Simulation summary

| compound | space group | case | theory | result |
|---|---|---|---|---|
| HgCaOS | P63mc, no. 186 | - | mBJ | electron band mass 0.34 m0 |
| Sn3Pb3P8 (tin lead phosphide) | P-6, no. 174 | under an applied pressure of 1 GPa | PBEsol | mean atomic volume 21 Å3/atom |